Zr6C3N2 (C2/m)
functional: GGA-PBEsol
lowest optical phonon frequency at Γ (imaginary shown as negative): 185.3 1/cm

AlB2-type ScB2 (P6/mmm)
functional: MS1
electronic DOS in a window of about ±0.4 eV centered on the Fermi energy: 0.275 states/eV per atom

Ti-Ni compound Ti₂Ni, (101) slab, approximately 14 Å thick, {310} in cubic notation, with zirconium replacing the outermost titanium
functional: r²SCAN
electronic DOS in a window of about ±0.2 eV centered on the Fermi energy: 0.850 states/eV per atom

CaCr₂B₆ (calcium chromium boride) (Immm)
functional: r²SCAN
lattice parameter along the a axis: 3.028 angstrom
cell length b: 6.559 angstrom
lattice parameter c: 8.267 angstrom

Ba-Sr-Mg-Zn compound BaSrMg₁₂Zn₈ (P6̄m2)
functional: GGA-PBEsol
formation energy: -0.13 eV per atom

Mg₃NiIn₃Ge₂ (magnesium nickel indium germanide) (P6̄2m), (101̄0)-oriented surface, 6.3 Å thick
functional: r²SCAN
average nearest-neighbor distance: 2.754 angstrom
slab thickness d between the centres of the outermost atoms: 4.734 angstrom
separation of the closest pair of atoms: 2.701 angstrom

CuAlTe₂ (copper aluminum telluride) (Pm)
functional: rVV10
lowest optical phonon frequency at Γ (imaginary shown as negative): 28.87 1/cm

BaMnRhP₂ (barium manganese rhodium phosphide) (I4̄m2), Co substitutional on Mn (Co_{Mn}), 1 out of 5
functional: r²SCAN
substitutional energy: -0.46 eV

Sr₂Cu₃S₅ (strontium copper sulfide) (Immm)
functional: MACE-MPA-0 (machine-learned potential)
largest normal-mode wavenumber at the simulation cell's Brillouin-zone center: 305.8 1/cm

V-Co-Pt compound V₅CoPt₄ (P4/mmm), (110)-oriented surface, 3.8 Å thick
functional: HSE
theoretical Eg: 0.00 eV

Zr-Zn-Al compound Zr₄Zn₃Al (P4/mmm)
functional: optPBE-vdW
remark: doubtful: it includes the strain energy of another functional's geometry
formation energy: -0.31 eV per atom

(101̄1)-oriented D019 Fe₃Ge surface (P6₃/mmc), 9.0 Å thick
functional: optPBE-vdW
electronic DOS in a window of about ±0.2 eV centered on the Fermi energy: 0.893 states/eV per atom
spin polarization near EF: -23.05 %
largest local magnetic moment (spin contribution): 2.387 μB

Sr-Ti-Ir compound SrTiIr (P4/nmm), (100)-oriented surface, 8.6 Å thick
functional: GGA-PBEsol
electronic DOS in a window of about ±0.2 eV centered on the Fermi energy: 1.214 states/eV per atom

Fe-Co-Ga compound FeCo₄Ga₅ (P4/mmm), (110)-oriented surface, 8.0 Å thick
functional: HSE
electronic DOS in a window of about ±0.2 eV centered on the Fermi energy: 0.216 states/eV per atom
spin polarization near EF: 1.35 %
largest local magnetic moment (spin contribution): 2.983 μB

Ru-Pt-Ni-Al compound RuPtNiAl₃ (P4mm), (110)-oriented surface, 6.4 Å thick
functional: PET-OMat-S (machine-learned potential)
specific surface energy: 1.56 J/m^2

Cr₄InAlC₂ (chromium indium aluminum carbide) (P6̄m2)
functional: MACE-MPA-0 (machine-learned potential)
remark: without LO-TO splitting
highest phonon wavenumber at q = 0 (without LO–TO splitting): 495 1/cm

Sr₂CaTaO₆ (strontium calcium tantalum oxide) (P2₁/c), Y substitutional on Ca (Y_{Ca}), 1 out of 4
functional: r²SCAN
substitutional energy: -4.34 eV

Se₂Si (I4̄2d)
functional: DD-RSH-CAM
theoretical Eg: 3.72 eV
observed: Se2Si (phase not stated): band gap 2.4 eV

In₅Ga₂Sb₇ (indium gallium antimonide) (F222), Cd substitutional on In (Cd_{In}) (site 2 of 3), dopant: Cd, 20%
functional: r²SCAN
lattice parameter along the a axis: 3.168 angstrom
cell length b: 8.113 angstrom
lattice parameter c: 56.99 angstrom
mean distance between the dopant and its 6 nearest neighbours: 3.044 angstrom
ΔV/V (per-atom volumes): -0.976 %

V2Te9 (C2/c), neutral F interstitial, 44-atom cell, from the pure elements
functional: r²SCAN+D3(BJ)-ATM
remark: doubtful: it includes the strain energy of another functional's geometry
energy of formation: -2.83 eV

Ta-V-Fe compound TaVFe₄ (F4̄3m), Ru substitutional on Fe (Ru_{Fe}), 1 out of 16
functional: rMS-RPBEl
remark: doubtful
electronic DOS in a window of about ±0.4 eV centered on the Fermi energy: 0.991 states/eV per atom
spin polarization near EF: -14.18 %
net magnetic moment of the simulation cell (spin only): 17.55 μB
largest local magnetic moment (spin contribution): 1.736 μB

Ca-Pd-In compound Ca₂Pd₂In₃ (C2/m)
functional: r²SCAN
lattice parameter along the a axis: 10.44 angstrom
cell length b: 4.465 angstrom
lattice parameter c: 7.538 angstrom
volumetric mass density: 6.595 g/cm^3
average nearest-neighbor distance: 2.804 angstrom
conventional-cell β: 114.1 deg

CsCl-type AsNp, neutral Np vacancy defect (Vac_{Np}), 32-atom simulation cell
functional: GGA-PBEsol
avg. 1NN radial relaxation around the defect (+ outward, − inward): 0.038 angstrom
maximum displacement of a host atom from its unrelaxed position: 0.209 angstrom

Sr-Pd-Ag compound SrPd₄Ag (F4̄3m), Cd substitutional on Ag (Cd_{Ag}), dopant: Cd, 12.5%
functional: r²SCAN
lattice parameter along the a axis: 7.625 angstrom
mean distance between the dopant and its 16 nearest neighbours: 3.195 angstrom
ΔV/V (per-atom volumes): 0.193 %